## rhombohedral zirconium nitride bromide (ZrNBr) in R-3m
r2SCAN+rVV10 results
shear modulus: 26 GPa
Young's modulus: 67 GPa

## tetragonal Cu4 La1 Si3 in P4/mmm
r2SCAN results
shear modulus: 59 GPa
Young's modulus: 152 GPa

## MgZr5In3 in P63/mcm
r2SCAN results
formation energy: -0.34 eV/atom

## orthorhombic Mg1 O3 V1 in Cmcm
r2SCAN+U+rVV10 results
formation energy: -2.72 eV/atom

## orthorhombic Ca4 N2 S1 in Cmcm
r2SCAN+rVV10 results
bulk modulus: 73 GPa

## LiSb3O4Cl2 in Amm2
HSE06 results
calculated least direct gap: 3.52 eV

## wurtzite gallium monophosphide
r2SCAN results
formation energy: -0.52 eV/atom
measured: GaP (sphalerite, F-43m): formation enthalpy = -24.8 kcal/mol, or -0.538 eV/atom (298 K, from cell with red phosphorus, emf)

## Cs3ScF6 in P4/mnc
r2SCAN+rVV10 results
formation energy: -3.60 eV/atom